Simulation summary

We ran the study of a defect (r2SCAN, against HSE06's band edges) on a Ru-on-vanadium substitution in zircon-type lanthanum vanadate and found that its ΔHf of the defect at EF = E_VBM + Eg/2 in its most favorable growth limit is 0.75 eV. We ran the study of a defect (r2SCAN, against HSE06's band edges) on a Cu interstitial defect in Ca2Bi2O5 (space group No. 2) and found that its ΔHf of the defect at EF = E_VBM + Eg/2 in its most favorable growth limit is 1.01 eV and its midgap interstitial formation energy E_form relative to the elemental phase is 1.01 eV. When Na on Hg's site in Mg2HgSe3 (space group Cc) is calculated with the study of a defect (r2SCAN+rVV10, against HSE06's band edges, with one trapped carrier's self-interaction removed), the ΔHf of the defect at EF = E_VBM + Eg/2 in its most favorable growth limit is 0.61 eV. When a Zn interstitial defect in zircon (ZrSiO4) is calculated with the study of a defect (r2SCAN, against HSE06's band edges), the ΔHf of the defect at EF = E_VBM + Eg/2 in its most favorable growth limit is 2.40 eV and the midgap interstitial formation energy E_form relative to the elemental phase is 2.40 eV. We ran the study of a defect (r2SCAN, against HSE06's band edges) on interstitial Mn in AlSiCN (space group P3m1) and found that its ΔHf of the defect at EF = E_VBM + Eg/2 in its most favorable growth limit is 5.84 eV and its midgap interstitial formation energy E_form relative to the elemental phase is 5.60 eV. When a Cr-on-Si substitution in α-quartz silica (space group No. 154) is calculated with the study of a defect (r2SCAN, against HSE06's band edges), the ΔHf of the defect at EF = E_VBM + Eg/2 in its most favorable growth limit is 1.38 eV. When interstitial O in Hg2CdTe2S (space group Cmc21) is calculated with the study of a defect (r2SCAN+rVV10, against HSE06's band edges), the ΔHf of the defect at EF = E_VBM + Eg/2 in its most favorable growth limit is 1.43 eV and the midgap interstitial formation energy E_form relative to the elemental phase is -0.55 eV. When Ga on Ti's site in Zr2TiO6 (space group P42/mnm) is calculated with the study of a defect (r2SCAN, against HSE06's band edges, with one trapped carrier's self-interaction removed), the ΔHf of the defect at EF = E_VBM + Eg/2 in its most favorable growth limit is 0.36 eV.